DFT-r2SCAN gives Be2CoSi3 [I4cm, tetragonal] an enthalpy of formation of 0.00 eV atom⁻¹. r2SCANh predicts that thoreaulite (O6SnTa2) has a calculated electronic band gap of 3.04 eV. r2SCAN+U gives α-CuI2O6 a calculated minimum direct band gap of 2.26 eV. DFT-HSE06 gives B2MoO6 [C2, monoclinic] a clamped-ion dielectric permittivity ε(∞) of 2.61, a lowest optical phonon frequency ω_opt(Γ) of 63 1/cm and a highest zone-centre phonon wavenumber with the longitudinal-optical (LO) correction of 1523 1/cm.